- MnAuO2 (No. 166), cell parameters taken from AuCoO2: DFT-PBEsol net spin moment 0.5 μ_B/atom
- Zn3Mn2Hf (No. 123), cell parameters taken from HfTi2Zn3: DFT-r2SCAN calculated band gap 0.0 eV
- Sn4Ag3 (No. 164): LAK (remark: doubtful: the average over energy may be far from the value at the Fermi level itself, and can even change the other way) near-Fermi-level density of states (DOS, window half-width ≈ 0.2 eV) 0.378 states/eV per atom
- Al2In2BP5 (No. 8), under biaxial strain of +2.4% in the (010) plane, other dimensions fixed: PET-MAD-S 1.6 (machine-learned potential) strain energy 15.02 meV/atom, direction-averaged in-plane stress σ_ip (positive for tension) 4.684 GPa
- RbK7O4 (Imm2): DFT-r2SCAN (remark: doubtful) orientationally averaged effective hole mass (harmonic average) 3.223 m0
- YAg2AsO4 (No. 10): MACE-MPA-0 (machine-learned potential) lowest zone-centre optic mode frequency (negative when imaginary) -274.2 cm^-1
- NiCo2Fe (No. 119): HSE12 calculated band gap 0.0 eV
- Pb3CGe2 (No. 115): DFT-HSE06 calculated band gap 0.0 eV
- CdBa2Se2F2 (No. 115): DFT-PBEsol Hill-averaged shear modulus G_H 24.84 GPa, Young's modulus (Voigt–Reuss–Hill average) 63.94 GPa, elastic stiffness coefficient c11 93.77 GPa, elastic stiffness coefficient c12 25.60 GPa, elastic stiffness coefficient c13 38.69 GPa
- KAsSeTe (No. 160): PET-MAD-S 1.6 (machine-learned potential) bulk modulus 35 GPa
- CuNa2F4 (No. 14), (010) biaxial strain, ε = +1.2%: DFT-PBEsol largest local spin magnetic moment μ_spin 0.703 μB, strain energy 0.651 meV/atom, direction-averaged in-plane stress σ_ip (positive for tension) 0.928 GPa
- GaAlZn4O7 (No. 194), (0001) biaxial strain, ε = -3%: DFT-PBEsol V/N 11 A^3/atom
- Fe2CrCSn (P4/mmm), -1% biaxial strain in the (001) plane: DFT-HSE06 net spin moment 1.4 μ_B/atom
- BiNiF5 (No. 15), up-down-up-down spin configuration: DFT-PBEsol mean nearest-neighbour (NN) spacing 2.015 Å
- Al4NiCo5Ti2 (No. 139), +1.5% [001] uniaxial strain: DFT-HSE06 (remark: doubtful: the cells may differ in a second way, such as a distortion that only some of them made, so their differences needn't come from the stated change) near-Fermi-level density of states (DOS, window half-width ≈ 0.4 eV) 0.425 states/eV per atom, strain energy -0.162 meV/atom, uniaxial tensile stress (negative in compression) -3.576 GPa
- MgCd2Sn2S5 (R-3m): SevenNet-l3i5 (machine-learned potential) heat of formation -0.6 eV/atom
- TaZr4C4 (No. 87): DFT-r2SCAN V/N 14 A^3/atom
- PtRu3Zr2Si2Ge (No. 38): PET-OMat-S (machine-learned potential) V/N 16 A^3/atom
- Cu6LuS8 (No. 225): SCAN near-Fermi-level density of states (DOS, window half-width ≈ 0.4 eV) 0.348 states/eV per atom
- CaB2Se4 (No. 87): DFT-HSE06 calculated minimum direct band gap 3.281 eV, orientationally averaged effective hole mass (harmonic average) 0.708 m0
- Al4RhCoIr (No. 38): BEEF-vdW near-Fermi-level density of states (DOS, window half-width ≈ 0.2 eV) 0.441 states/eV per atom
- Al2CdMn (No. 139): DFT-PBEsol (remark: not the ground state) lowest zone-centre optic mode frequency (negative when imaginary) 108.1 cm^-1
- Ir4Fe (No. 12), under biaxial strain of -3% in the (001) plane, other dimensions fixed: DFT-PBEsol net spin moment 0.0 μ_B/atom
- SrB2O4 (Cccm): DFT-r2SCAN density 3.810 g/cc, mean nearest-neighbour (NN) spacing 1.637 Å, unit-cell parameter a 4.057 Å, b-axis length 8.601 Å, c-axis length 8.654 Å, Sr-site bond length averaged over the 8 nearest neighbours 2.609 Å